Simulation summary

Calculations on an O atom (bonded to 2 Ga and 1 Zn; 3.82 Å from the defect) at interstitial H (charge -1; as H on metal; nearest metals Ga at 1.8 Å, In at 2.0 Å, Ga at 2.9 Å, In at 2.9 Å and In at 3.0 Å) in a-InGaZnO4 with r2SCAN (remark: not checked against measurements; a learned potential made the glass; usually not the lowest form at this charge; without the cell's charged background, about 0.2 eV higher per unit of positive charge; with the core hole its sign may differ) yield an initial-state chemical shift of the O 1s binding energy from its mean in the defect-free film of 0.24 eV and an initial-state chemical shift of the O 1s XPS binding energy from the same atom's defect-free value of -0.06 eV.